{"compound": "amorphous InGaZnO4 with a low mass density of 5.53 g cm⁻³", "system": "O atom (neighbours Ga at 1.81 Å (which has 5 O), Zn at 2.00 Å (5 O), In at 2.06 Å (6 O), Zn at 2.45 Å (5 O); 2.5 Å from the defect) at interstitial H (charge -1; as H on metal; nearest metals Zn at 1.7 Å, Ga at 1.8 Å, Zn at 2.2 Å, Ga at 2.9 Å and Ga at 3.1 Å)", "method": "HSE06 on r²SCAN geometries", "remark": "such values missed their lab check; a learned potential made the glass; usually not the lowest form at this charge; the sign means little, as η is near 1", "quadrupole coupling C_Q of ¹⁷O [MHz]": -4.05, "field-gradient asymmetry η": 0.88}